According to r2SCAN's bands and phonons, by Fröhlich's formula, RbLiO₂ [C2/m] has a Fröhlich coupling α of the more strongly coupled carrier, with r2SCAN's phonons of 9.9.
According to r2SCAN's bands and phonons, by Fröhlich's formula, KLiAgSbS4 [I-4] has a Fröhlich coupling α of the more strongly coupled carrier, with r2SCAN's phonons of 1.9.
At the r2SCAN's bands and phonons, by Fröhlich's formula level, chalcopyrite AgAlS₂ [I-42d] shows a Fröhlich coupling α of the more strongly coupled carrier, with r2SCAN's phonons of 1.3.
At the r2SCAN's bands and phonons, by Fröhlich's formula level, Al3AsP2 [Cmc21] shows a Fröhlich coupling α of the more strongly coupled carrier, with r2SCAN's phonons of 0.4.
According to r2SCAN's bands and phonons, by Fröhlich's formula, LuCuO₂ [R-3m] has a Fröhlich coupling α of the more strongly coupled carrier, with r2SCAN's phonons of 4.8.
At the r2SCAN's bands and phonons, by Fröhlich's formula level, CaMgMo6S8 [P1] shows a Fröhlich coupling α of the more strongly coupled carrier, with r2SCAN's phonons of 0.7.
According to r2SCAN's bands and phonons, by Fröhlich's formula, wurtzite BeTe [P6₃mc] has a Fröhlich coupling α of the more strongly coupled carrier, with r2SCAN's phonons of 0.2.
At the r2SCAN's bands and phonons, by Fröhlich's formula level, LiAgCuMg₄In₂AlS₁₀ [P1] shows a Fröhlich coupling α of the more strongly coupled carrier, with r2SCAN's phonons of 3.2.